monoclinic zirconia, Ar interstitial
functional: r2SCAN
remark: the spin is unsure; a lower state may be missing
unpaired electron count at charge +2: 0.0
unpaired electron count at charge 0: 0.0
unpaired electron count at charge -1: 1
local magnetic moment on the Ar atom in charge state -1, within its PAW sphere: -0.01 μ_B

Ru2Si in Pnma, no. 62
functional: r²SCAN+rVV10//rev-vdW-DF2
remark: not checked against measurements
ΔGf(200 °C), harmonic approximation: -0.415 eV/atom
ΔGf(300 °C), harmonic approximation: -0.417 eV/atom
ΔGf(400 °C), harmonic approximation: -0.419 eV/atom

cobalt disilicide in Fm-3m, no. 225, free-standing (111) nanofilm (thickness 0.61 nm), 6-atomic-layer slab, both surfaces Si-terminated, unrelaxed spacing of 0.77 Å to the subsurface Co layer, ordered H adlayer (8.2 atoms/nm²) on the top surface, T = 300 K, transport along [10-1]
functional: RPBE on rescaled r²SCAN geometries
remark: not checked against measurements
width-normalized ballistic conductance: 4.29 G₀/nm
ballistic conductance per unit area: 0.534 ×10¹⁵ S/m²
ratio of ballistic conductance per cross-sectional area to that of the bulk: 0.682
electrical conductivity normalized to the bulk value for the same constant relaxation time: 0.729
ballistic conductance normalised by that of the bare film for the same transport direction: 0.518

Br atom elimination from PtBr2(CO) upon gas-phase electron capture to leave the PtBr(CO)⁻ anion
functional: CCSD(T)//ωB97X-D3(BJ)
remark: not checked against measurements
thermodynamic energy threshold E_thr at 0 K: -1.58 eV

amorphous SiO2 surface with an OH density of 4.1 nm⁻², H2 adsorbed on a full inhibitor layer of hexamethyldisilazane (bound by SiMe3(NHSiMe3) + H* → SiC3H9* + SiC3H11N; 2.8 per nm²), surface cell area 1.45 nm²
functional: ωB97M-V//r²SCAN+rVV10
remark: r2SCAN+rVV10 missed its lab check on layers' densities and losses; one patch of a glass that a learned potential made; the slab has a lower form
energy of molecular adsorption, with negative values meaning bound: -0.04 eV

interstitial Cu in amorphous LaAlO3, charge state q = -1, lowest-energy site per supercell, averaged over supercells
functional: r2SCAN
remark: this method missed its lab check; a learned potential made the glass
distance from Cu to its nearest neighbor: 1.98 Å

Mo at the Rh(111)/TiN(111) coincidence interface with Ti-terminated TiN, 1 solute per 1.00 nm², 16:13 surface unit cell match, twist angle 13.9°, TiN strain -0.4% and -0.4%
functional: PBEsol
remark: not checked against measurements; an idealized interface, with no sites tried inside the TiN
segregation energy at the most stable site, relative to a substitutional site in bulk Rh (negative = favorable segregation): 0.16 eV

first transition state in the aqueous cleavage of the Si-H bond of Si(GeH3)3-H (a cluster model of SiGe) by HF2⁻, 3 further explicit waters, etchant at 1 mol/L, associative path; at this point: Si-F forms and 2 H transfers
functional: ωB97M-V/SMD//B3LYP-D4
Wiberg index of the scissile Si–H bond to the leaving group: 0.93
IAO net charge q(Si) of the central atom: 0.35 e
partial charge on the leaving hydrogen from intrinsic atomic orbital analysis: -0.12 e
Wiberg bond index of the forming Si–F bond: 0.17

gaseous AlCl2(OH)⁻, doublet, anion of: dichloro(hydroxo)aluminium
functional: ωB97X-D3(BJ)
vibrational zero-point energy: 0.427 eV
lowest harmonic vibrational frequency: 114 1/cm
max. harmonic vib. freq.: 3914 1/cm

porous organosilicate glass (SiCOH) with a CH3:Si ratio of 2:3 (Si27C18O45H54 model), one HCl molecule
functional: PBE0-D3(BJ) on r²SCAN+rVV10 geometries
remark: not checked against measurements; the glass is a bond-switching model; in some cells a lower path may be missing, or the top is approximate, as no saddle converged, or the gas only turns or shifts at the saddle
activation energy for permeation, from the gas phase to the top of the easiest path through the glass (median of 5 cells): -0.24 eV
median Ea for diffusion (highest transition state on the easiest route through the glass vs. the most stable site, n = 5 cells): 0.19 eV

a-InGaZnO (In:Ga:Zn = 1:1:4), O atom (bonded to 1 In and 3 Zn; 3.59 Å from the defect) at an O vacancy holding two H (charge +2; as one H on metal and a hydroxyl; the missing O was bonded to 1 In and 3 Zn; nearest metals Zn at 1.9 Å, Zn at 2.0 Å, Zn at 2.4 Å, In at 2.6 Å and Ga at 3.1 Å)
functional: r2SCAN
remark: not checked against measurements; a learned potential made the glass; without the cell's charged background, about 0.2 eV higher per unit of positive charge; with the core hole its sign may differ
O 1s XPS binding energy shift (initial-state approximation) referenced to the mean of all O sites in the defect-free film: 0.57 eV
initial-state contribution to the O 1s binding energy shift, referenced to the same atom with no defect present: 0.14 eV

amorphous Si2N2O with 1.7 NH2, 3.4 OH and 3.4 NH per nm², recoil ejection of OH from the surface, kick along the outward normal to the group OH as a whole, which has 1 O-Si bond to the surface and whose O lies 1.02 Å below the highest atom, 1.18 nm² cell at 0 K
functional: PBEsol on r²SCAN geometries
remark: not checked against measurements; a learned potential made the glass
frozen-geometry removal energy E_rem of neutral OH: 6.33 eV

In2Sr in P6_3/mmc, no. 194, structure optimized with r2SCAN
functional: r²SCAN+SOC
specific Sharvin conductance, (0001) plane: 0.0437 ×10¹⁵ S/m²
specific Sharvin conductance, (10-10) plane: 0.0763 ×10¹⁵ S/m²
specific Sharvin conductance, (11-20) plane: 0.0769 ×10¹⁵ S/m²
specific Sharvin conductance, (10-11) plane: 0.0708 ×10¹⁵ S/m²

4H-SiC in P63mc, N on C's site next to O on C's site, 4H polytype, charge 0, spin 1/2, on the hexagonal site of C and the quasi-cubic site of C, about Cs symmetry, nucleus: Si with 3 C at 1.86 to 2.00 Å and 1 Si at 2.47 Å, 2.47 Å from the atom with the most spin
functional: PBEsol on HSE06 geometries
remark: this charge is never the stable one
Voronoi spin population of the atom: 0.017 electrons

thermal ALD of Ru on Ru(0001) using sequential CpRu(CO)2Me, O2 and H2 pulses, doses: 10 Pa for 2 s then 100 Pa for 10 s then 100 Pa for 10 s, with 5 s purges
functional: a mean-field microkinetic model on r²SCAN+rVV10//rev-vdW-DF2 (worse than guessing on published processes)
remark: this model missed its lab check; the model has no sink for the precursor's carbon, so any that stays limits growth
bottom of the ALD process temperature window, scan of 50–400 °C: 225 °C

Ba- and Nb-codoped o-HfO2 (Pca2₁), Ba at 3.12% and Nb at 6.25% of the cation sublattice, 0 GPa, Hf29Nb2BaO64 quasirandom supercell, single configuration, single domain, 1-axis on the long axis, 3-axis on the polarization vector as defined from cubic fluorite
functional: HSE06
remark: not checked against measurements
elastic stiffness constant C44: 91 GPa
elastic stiffness constant C55: 82 GPa
elastic stiffness constant C66: 124 GPa